methylated amorphous SiO2 (a model of SiOCH), with 2.8 Si-CH3 and 1.4 OH per nm², pentanenitrile adsorbed, 1.45 nm² cell by transition-state theory on rev-vdW-DF2//r2SCAN+rVV10 (remark: not checked against measurements; one patch of a glass that a learned potential made; the slab may have a lower form) -> Arrhenius activation energy of molecular desorption (250 °C) 0.75 eV, log10 of the rate constant of molecular desorption in s⁻¹ (150 °C) 8.7, log10 of the rate constant of molecular desorption in s⁻¹ (250 °C) 10.4, log10 of the rate constant of molecular desorption in s⁻¹ (350 °C) 11.5, log10 of the rate constant of molecular desorption in s⁻¹ (450 °C) 12.3